Calculated properties

With SevenNet-l3i5 (machine-learned potential), we obtain for YBO3 [R-3c] an elastic constant C44 of 54.60 GPa, a Poisson's ratio (Hill average) of 0.326, a longitudinal speed of sound in a polycrystal of 7.190 km/s, a transverse speed of sound in a polycrystal of 3.652 km/s and an elastic Debye temperature of 529.2 K. With SevenNet-l3i5+D3(BJ) (machine-learned potential), we obtain for Ca6SO2I6 [P-31m] an elastic constant C44 of 6.50 GPa and a Poisson's ratio (Hill average) of 0.322. With PET-OMat-S (machine-learned potential), we obtain for Co5Nb3Ti2 [P4/mmm] (using the Ti2Nb3Ru5 cell parameters) an elastic constant C44 of 51.83 GPa, a Poisson's ratio (Hill average) of 0.395, a longitudinal speed of sound in a polycrystal of 4.481 km/s, a transverse speed of sound in a polycrystal of 1.869 km/s and an elastic Debye temperature of 252.6 K. With PET-OMat-S (machine-learned potential), we obtain for Al5CoRu5Ta [I-4m2] an elastic constant C44 of 109.1 GPa, a Poisson's ratio (Hill average) of 0.276, a longitudinal speed of sound in a polycrystal of 6.247 km/s, a transverse speed of sound in a polycrystal of 3.476 km/s and an elastic Debye temperature of 481.6 K. With SevenNet-l3i5 (machine-learned potential), we obtain for AlIn5P4Sb2 [P3m1] an elastic constant C44 of 16.97 GPa, a Poisson's ratio (Hill average) of 0.311, a Vickers hardness (empirical estimate) of 3.276 GPa, a longitudinal speed of sound in a polycrystal of 4.103 km/s, a transverse speed of sound in a polycrystal of 2.150 km/s and an elastic Debye temperature of 234.2 K. Calculations on CaB2O3F2 [P31m] (on the lattice of SrB2O3F2) with DFT-PBEsol yield an elastic constant C44 of -29.66 GPa. With SevenNet-l3i5 (machine-learned potential), we obtain for NaK2GeOF5 [I4mm] an elastic constant C44 of 23.04 GPa, a Poisson's ratio (Hill average) of 0.254, a longitudinal speed of sound in a polycrystal of 4.553 km/s, a transverse speed of sound in a polycrystal of 2.615 km/s and an elastic Debye temperature of 352.4 K. With PET-OMat-S (machine-learned potential), we obtain for Ti2FePt9 [P4/mmm] (remark: not the ground state) an elastic constant C44 of 123.6 GPa, a Poisson's ratio (Hill average) of 0.311, a longitudinal speed of sound in a polycrystal of 4.465 km/s, a transverse speed of sound in a polycrystal of 2.338 km/s and an elastic Debye temperature of 314.4 K. Calculations on GaAs [P63/mmc] with GFN1-xTB (tight binding) yield an elastic constant C44 of 15.96 GPa, a Poisson's ratio (Hill average) of 0.377, a longitudinal speed of sound in a polycrystal of 3.823 km/s, a transverse speed of sound in a polycrystal of 1.698 km/s and an elastic Debye temperature of 210.9 K. When GaAs (F-43m) is measured, the Poisson's ratio is 0.24, the longitudinal speed of sound is 5.09 km/s (298 K) and the transverse speed of sound is 3.35 km/s (300 K). When GaAs (zincblende, F-43m) is measured, the Debye temperature is 344 K (300 K). With SevenNet-0 (machine-learned potential), we obtain for MgGa2HfO6 [R3] an elastic constant C44 of 57.67 GPa, a Poisson's ratio (Hill average) of 0.320, a longitudinal speed of sound in a polycrystal of 6.072 km/s, a transverse speed of sound in a polycrystal of 3.121 km/s and an elastic Debye temperature of 469.8 K. Calculations on Au5La [P6/mmm] with PET-OMat-S (machine-learned potential) yield an elastic constant C44 of 12.74 GPa, a Poisson's ratio (Hill average) of 0.410, a longitudinal speed of sound in a polycrystal of 3.027 km/s, a transverse speed of sound in a polycrystal of 1.183 km/s and an elastic Debye temperature of 143.6 K. With PET-OMat-S (machine-learned potential), we obtain for Fe2Ir7 [P-31m] (remark: not the ground state) an elastic constant C44 of 147.2 GPa, a Poisson's ratio (Hill average) of 0.021, a longitudinal speed of sound in a polycrystal of 4.260 km/s, a transverse speed of sound in a polycrystal of 2.980 km/s and an elastic Debye temperature of 400.0 K. With MACE-MPA-0+D3(BJ) (machine-learned potential), we obtain for CuSiPS [R3m] an elastic constant C44 of 27.65 GPa, a Poisson's ratio (Hill average) of 0.370, a longitudinal speed of sound in a polycrystal of 5.942 km/s, a transverse speed of sound in a polycrystal of 2.700 km/s and an elastic Debye temperature of 350.5 K. Calculations on Zr4ZnCdC2 [P-6m2] with PET-MAD-S 1.6 (machine-learned potential) yield an elastic constant C44 of 28.83 GPa, a Poisson's ratio (Hill average) of 0.288, a longitudinal speed of sound in a polycrystal of 5.135 km/s, a transverse speed of sound in a polycrystal of 2.803 km/s and an elastic Debye temperature of 357.6 K. Calculations on NbCsCl3 [P63/mmc] with PET-OMat-S (machine-learned potential) yield an elastic constant C44 of 13.19 GPa, a Poisson's ratio (Hill average) of 0.176, a longitudinal speed of sound in a polycrystal of 2.956 km/s, a transverse speed of sound in a polycrystal of 1.853 km/s and an elastic Debye temperature of 196.6 K. With DFT (LDA), we obtain for RuNbLiGe [F-43m] an elastic constant C44 of 122.7 GPa, a Poisson's ratio (Hill average) of 0.305, a longitudinal speed of sound in a polycrystal of 6.062 km/s, a transverse speed of sound in a polycrystal of 3.211 km/s and an elastic Debye temperature of 448.4 K.